SrV2O5 [Pmmn]; DFT-PBEsol; average volume per atom: 13.0 Å³ per atom
Mn2FeSi [P4/mmm]; MACE-MPA-0 (machine-learned potential); average volume per atom: 11.3 Å³ per atom